DFT results

* La3Ir3Ga [Cmcm]: r²SCAN N(E<sub>F</sub>) including spin-orbit coupling 0.49 per eV per atom
* orthorhombic Sn<sub>2</sub>IrY<sub>3</sub> [Pnma]: r²SCAN N(E<sub>F</sub>) including spin-orbit coupling 0.45 per eV per atom
* KAg2IrBr8 [P-1]: r²SCAN+rVV10 N(E<sub>F</sub>) including spin-orbit coupling 0.51 per eV per atom
* hexagonal Pt<sub>6</sub>BaB<sub>2</sub> [P6/mmm]: r²SCAN N(E<sub>F</sub>) including spin-orbit coupling 0.28 per eV per atom
* monoclinic ZrPuK<sub>2</sub>S<sub>4</sub> [P2/m]: r²SCAN N(E<sub>F</sub>) including spin-orbit coupling 0.41 per eV per atom
* tetragonal NbHgCl<sub>4</sub> [P4/mcc]: r²SCAN+rVV10 N(E<sub>F</sub>) including spin-orbit coupling 0.08 per eV per atom
* BaAu2Si2 [P4/nmm]: r²SCAN N(E<sub>F</sub>) including spin-orbit coupling 0.46 per eV per atom
* hexagonal SnCaB [P-6m2]: r²SCAN N(E<sub>F</sub>) including spin-orbit coupling 0.31 per eV per atom
* monoclinic VU<sub>2</sub>S<sub>6</sub> [P2<sub>1</sub>/c]: r²SCAN N(E<sub>F</sub>) including spin-orbit coupling 0.61 per eV per atom
* Sc12Co5Bi [Immm]: r²SCAN N(E<sub>F</sub>) including spin-orbit coupling 0.61 per eV per atom
* tetragonal NiSmSb<sub>2</sub> [P4/nmm]: r²SCAN N(E<sub>F</sub>) including spin-orbit coupling 0.57 per eV per atom
* HfTa2Cr8Al [P3m1]: r²SCAN N(E<sub>F</sub>) including spin-orbit coupling 0.63 per eV per atom, cohesive energy E<sub>c</sub> including the spin-orbit interaction 4.29 eV per atom
* MoIr5 [P-62m]: r²SCAN N(E<sub>F</sub>) including spin-orbit coupling 0.68 per eV per atom
* Sc5Sb3S [P63/mcm]: r²SCAN N(E<sub>F</sub>) including spin-orbit coupling 0.62 per eV per atom
* hexagonal Ir<sub>6</sub>YSi<sub>4</sub> [P-6m2]: r²SCAN N(E<sub>F</sub>) including spin-orbit coupling 0.29 per eV per atom, cohesive energy E<sub>c</sub> including the spin-orbit interaction 6.43 eV per atom
* hexagonal Bi<sub>2</sub>FeLa<sub>6</sub> [P-62m]: r²SCAN+rVV10 N(E<sub>F</sub>) including spin-orbit coupling 1.30 per eV per atom
* Cu2AuZn [Pmm2]: r²SCAN N(E<sub>F</sub>) including spin-orbit coupling 0.27 per eV per atom
* hexagonal AlPt<sub>2</sub>La [P6<sub>3</sub>/mmc]: r²SCAN N(E<sub>F</sub>) including spin-orbit coupling 0.46 per eV per atom, cohesive energy E<sub>c</sub> including the spin-orbit interaction 5.60 eV per atom
* orthorhombic AuCu<sub>3</sub>Pd<sub>2</sub> [Cmmm]: r²SCAN N(E<sub>F</sub>) including spin-orbit coupling 0.25 per eV per atom
* tetragonal Al<sub>5</sub>TaTi<sub>4</sub> [P4/mmm]: r²SCAN N(E<sub>F</sub>) including spin-orbit coupling 0.70 per eV per atom, cohesive energy E<sub>c</sub> including the spin-orbit interaction 4.82 eV per atom
* cubic PtCo<sub>2</sub>S<sub>4</sub> [Fd-3m]: r²SCAN N(E<sub>F</sub>) including spin-orbit coupling 0.44 per eV per atom, cohesive energy E<sub>c</sub> including the spin-orbit interaction 4.18 eV per atom
* Nb4VSn2 [R-3m]: r²SCAN N(E<sub>F</sub>) including spin-orbit coupling 0.54 per eV per atom
* tetragonal Ga<sub>3</sub>Pt<sub>4</sub>La<sub>2</sub>Ge [P-4m2]: r²SCAN N(E<sub>F</sub>) including spin-orbit coupling 0.52 per eV per atom
* Ti4SnSiN2 [P-6m2]: r²SCAN N(E<sub>F</sub>) including spin-orbit coupling 0.52 per eV per atom